First-principles data

Task: estimate the r2SCAN meta-GGA result for Mg2Cd3S4Te in R3m.
Answer: a 4.202 Å and c lattice constant 51.61 Å

Q: What does DFT (PBEsol) give for Mn substituting for Ni (site 4 of 4) in MoNi9Al2 in P4/mmm (5.56% Mn)?
A: The a is 3.559 Å, the c lattice constant is 10.54 Å, the avg. dopant–NN distance (12 neighbors) is 2.514 Å and the per-atom volume change ΔV/V0 is 0.442 %.

Q: What does DFT (PBEsol) give for monoclinic SnGe6Se3Te4 in Cm?
A: The a is 7.287 Å, the cell parameter along the b axis is 4.104 Å and the c lattice constant is 23.54 Å.

Task: estimate the r2SCAN meta-GGA result for Ir-site Pt (PtIr) in rhombohedral W3Mo3RuIr in R3 (site fraction 1/4).
Answer: a 7.040 Å, c lattice constant 8.616 Å, avg. dopant–NN distance (12 neighbors) 2.801 Å and per-atom volume change ΔV/V0 0.205 %

Q: What does HSE06 hybrid DFT give for orthorhombic ordered PbSe0.75Te0.25 in Fmmm?
A: The a is 8.843 Å, the cell parameter along the b axis is 12.52 Å, the c lattice constant is 17.73 Å, the crystal density is 8.079 g cm⁻³, the mean nearest-neighbor separation is 3.095 Å and the average bond length from Se to its 6 closest atoms is 3.112 Å.

Task: estimate the r²SCAN+D3(BJ) result for Sn substituting for S in 2H-TaS2 in P63/mmc (2.78% Sn).
Answer: a 3.316 Å, c lattice constant 12.06 Å, avg. dopant–NN distance (3 neighbors) 2.637 Å and per-atom volume change ΔV/V0 -0.430 %

Task: estimate the r2SCAN meta-GGA result for Si-site Al (AlSi) in trigonal Co3Si2 in P-3m1 (site fraction 1/12).
Answer: a 3.744 Å, c lattice constant 4.667 Å, avg. dopant–NN distance (8 neighbors) 2.356 Å and per-atom volume change ΔV/V0 0.768 %

Task: estimate the r²SCAN+D3(BJ) result for Hf-site Bi (BiHf) in trigonal ordered Hf0.5Zr0.5S0.5Se1.5 in P-3m1 (site fraction 1/8).
Answer: a 3.763 Å, c lattice constant 24.34 Å, avg. dopant–NN distance (6 neighbors) 2.772 Å and per-atom volume change ΔV/V0 0.821 %